* a-InGaZnO$_4$, O atom (neighbours Zn at 1.97 Å (which has 4 O), Zn at 1.98 Å (4 O), In at 2.09 Å (5 O), Zn at 2.27 Å (4 O); 2.37 Å from the defect) at an O vacancy (charge 0; the missing O was bonded to 1 In and 3 Zn; nearest metals Zn at 1.7 Å, Zn at 1.9 Å, In at 2.0 Å, Zn at 2.5 Å and Ga at 3.5 Å), 1 eV broadening, energies calibrated against the measured ZnO peak: r2SCAN with a full core hole (remark: such values missed their lab check; a learned potential made the glass; it may ionize in a larger cell) O K-edge absorption onset at a cross section of 0.25 Mb 531.63 eV, centroid energy of the O K-edge absorption spectrum between 528 and 548 eV 538.20 eV, O K-edge XAS peak position (1st of 3 peaks) 533.7 eV, absorption peak position E$_{peak}$ at the O K edge (peak 2 of 3) 536.8 eV, E$_{peak}$ (O K-edge absorption, peak 3 of 3) 542.5 eV